{"formula": "the reaction Rh(acac)(cod)* → Rh(cyclo[CCH2CH2CHCHCH2CH2CH])(acac)* + H* on Rh(211) precovered with 7.9 O per nm²", "case": "1.78 nm² cell, acac: acetylacetonate, cod: 1,5-cyclooctadiene", "xc": "RPBE//rev-vdW-DF2", "remark": "the surface itself rearranges; the reactant is unbound in this method, so this means little", "activation barrier from the adsorbed reactant [eV]": 1.44}
{"formula": "decomposition of surface-bound MoOCl4 to surface-bound MoOCl3 and Cl on Mo(321) with 5.4 coadsorbed Al atoms per nm²", "case": "in-plane cell area 1.11 nm²", "xc": "r2SCAN+rVV10//rev-vdW-DF2", "remark": "the same calculation in rev-vdW-DF2 missed its lab check on clean surfaces' barriers; an adsorbed state may be short-lived; it may split as it lands", "activation barrier from the adsorbed reactant [eV]": 0.01}
{"formula": "decomposition of surface-bound Ir(CH2CHCH2)3 to surface-bound Ir(CH2CHCH2)2(CH2CHCH) and H on Ir(111) with 7.4 coadsorbed O atoms per nm²", "case": "in-plane cell area 1.61 nm²", "xc": "RPBE//rev-vdW-DF2", "remark": "the barrier may be too low, as DFT didn't follow the whole path; the reactant is unbound in this method, so this means little", "activation barrier from the adsorbed reactant [eV]": 1.04}
{"formula": "CH3CH2I* → C2H5* + I* on Ru(0001) with 1.3 1,5-cyclooctadiene molecules per nm² preadsorbed", "case": "1.59 nm² cell, cod: 1,5-cyclooctadiene", "xc": "rev-vdW-DF2", "remark": "this method missed its lab check on clean surfaces' barriers; further bonds break past the saddle", "activation barrier from the adsorbed reactant [eV]": 0.07, "reverse activation barrier from the separately adsorbed products [eV]": 1.64}
{"formula": "Al(CH3)Cl* → Al(CH3)* + Cl* on θ-CuAl2(101) (Al/Cu-terminated)", "xc": "optB88-vdW//rev-vdW-DF2", "remark": "the same calculation in rev-vdW-DF2 missed its lab check", "activation barrier from the adsorbed reactant [eV]": 0.33}
{"formula": "reaction Co(iPr-amd)2* → Co(iPr-amd)* + iPr-amd* on Si-terminated CoSi2(111) precovered with 0.7 iPr-amd per nm²", "case": "1.49 nm² cell, iPr-amd: N,N'-diisopropylacetamidinate", "xc": "rev-vdW-DF2", "remark": "this method missed its lab check on clean surfaces' barriers; a lower path may have been missed; only an estimate, as no saddle converged", "activation barrier from the adsorbed reactant [eV]": 1.81, "energy of the transition state relative to the gas-phase reactant [eV]": 0.28}